Computed values

- manganese palladium sulfide (Mn<sub>2</sub>Pd<sub>3</sub>S<sub>6</sub>) (space group R-3m, rhombohedral): r²SCAN E<sub>form</sub> -0.62 eV atom⁻¹
- zinc manganese oxide (Zn<sub>3</sub>Mn<sub>5</sub>O<sub>8</sub>) (space group R-3m, rhombohedral): r2SCAN+U, by a search for non-collinear orders M<sub>tot</sub> (noncollinear) 0.00 μB per formula unit
- ScTeI<sub>7</sub> (space group C2/m, monoclinic): r2SCAN+rVV10 magnetic moment 0.00 μB/atom
- calcium palladium arsenide (Ca<sub>2</sub>PdAs) (space group Cmcm, orthorhombic): r²SCAN E<sub>form</sub> -0.88 eV atom⁻¹
- Ba2Sr3O5 (space group Cmcm): r²SCAN E<sub>form</sub> -2.86 eV atom⁻¹
- intermetallic Pd<sub>2</sub>PtCuHg<sub>2</sub> (space group P3m1, trigonal): r²SCAN calculated band gap E<sub>g</sub> 0.00 eV
- Fe3Co4 (space group C2/m), (010) surface: r²SCAN surface energy γ 2.62 J m⁻²
- CsBC<sub>2</sub>O<sub>6</sub> (space group I-42d, tetragonal): G0W0 with the Bethe-Salpeter equation (from r2SCAN) calculated G0W0+BSE optical gap 5.94 eV, G0W0-BSE energy of the first direct exciton 5.94 eV, calculated electron–hole binding energy counted in the optical gap E<sub>opt</sub> 3.04 eV
- cobalt tin fluoride (CoSnF<sub>4</sub>) (space group P2<sub>1</sub>/c, monoclinic): r2SCAN+U+rVV10 (remark: the magnetic order is undecided) largest site-resolved magnetic moment 2.62 μ_B, μ_0M_s 0.00 T, energy of the lowest non-ferromagnetic order relative to the ferromagnetic state 0.0 meV per magnetic atom
- silver titanium niobium sulfide (Ag<sub>2</sub>TiNbS<sub>4</sub>) (space group P6<sub>3</sub>/mmc, hexagonal): r2SCAN+rVV10 E<sub>form</sub> -0.98 eV atom⁻¹
- NiSb<sub>2</sub>O<sub>4</sub> (space group P2<sub>1</sub>/c, monoclinic): r2SCAN+U+rVV10 mass per unit volume 5.58 g/cm3
- MgCd2ZnTe4 (space group I-4): r²SCAN bulk modulus 42 GPa
- nickel aluminum zirconium nitride (Ni<sub>2</sub>AlZr<sub>2</sub>N<sub>5</sub>) (space group P-1, triclinic): r²SCAN E<sub>form</sub> -1.01 eV atom⁻¹
- cobalt aluminum boride (CoAlB) (space group C2/m, monoclinic): r²SCAN mass per unit volume 5.47 g/cm3, formation energy with respect to competing phases 42 meV/atom, cohesion energy 5.15 eV atom⁻¹, DOS(E<sub>F</sub>) 0.19 per eV per atom
- Ba6Hf4ReTcO18 (space group P2/m): r²SCAN magnetic moment 0.00 μB/atom
- GeSe<sub>3</sub>S (space group P-1, triclinic): r2SCAN+rVV10 calculated smallest direct gap 1.40 eV
- yttrium manganese oxide (Y<sub>3</sub>MnO<sub>6</sub>) (space group C2/m, monoclinic): r2SCAN+U mass per unit volume 5.17 g/cm3, formation energy with respect to competing phases 93 meV/atom
- magnesium indium oxide (MgInO<sub>2</sub>) (space group Pmmn, orthorhombic): r²SCAN E<sub>form</sub> -2.21 eV atom⁻¹
- AgTiNbO5 (space group Pnma): r²SCAN E<sub>form</sub> -2.54 eV atom⁻¹
- GeMoSe<sub>5</sub> (space group P-1, triclinic): r2SCAN+rVV10 E<sub>form</sub> -0.43 eV atom⁻¹
- TiIn<sub>4</sub>Fe<sub>6</sub>MnO<sub>18</sub>(100) surface (space group P2<sub>1</sub>2<sub>1</sub>2, orthorhombic): r2SCAN+U valence band maximum below the vacuum level 5.21 eV
- zinc titanium nitride (Zn<sub>3</sub>TiN<sub>2</sub>) (space group Cm, monoclinic), no spin: r²SCAN volume 13.2 Å³ per atom
- Fe3Rh4Sn (space group Im-3m): r²SCAN magnetic moment 0.00 μB/atom
- intermetallic Ti<sub>4</sub>Mo<sub>2</sub>Fe<sub>7</sub> (space group R-3m, rhombohedral): r²SCAN volume 13.6 Å³ per atom
- intermetallic K<sub>3</sub>Rh<sub>2</sub> (space group P4/nmm, tetragonal): r²SCAN magnetic moment 0.00 μB/atom
- CoBiGeO<sub>5</sub> (space group Pm, monoclinic): r2SCAN+U+rVV10 magnetic moment 0.00 μB/atom
- cesium osmium oxide (Cs<sub>3</sub>OsO<sub>6</sub>) (space group P6<sub>3</sub>/mmc, hexagonal): r²SCAN magnetic moment 0.00 μB/atom
- titanium technetium oxide (Ti<sub>2</sub>TcO<sub>6</sub>) (space group Pnnm, orthorhombic): r²SCAN bulk modulus 238 GPa
- copper nickel sulfide (Cu<sub>2</sub>Ni<sub>3</sub>S<sub>4</sub>) (space group R3m, rhombohedral): r2SCAN+rVV10 volume 14.3 Å³ per atom
- tetragonal perovskite TcSrO<sub>3</sub>: r²SCAN magnetic moment 0.00 μB/atom
- rhenium nitride (Re<sub>3</sub>N<sub>4</sub>) (space group I-43d, cubic): r²SCAN magnetic moment 0.00 μB/atom
- V<sub>6</sub>Ta<sub>2</sub>La<sub>3</sub>SrNa<sub>4</sub>O<sub>24</sub> (space group R32, rhombohedral), bands: r2scan, kelvin: 600: r2SCAN+DMFT on the frontier bands at 600 K single-axis instantaneous local moment (frontier-band DMFT) 1.08 μ_B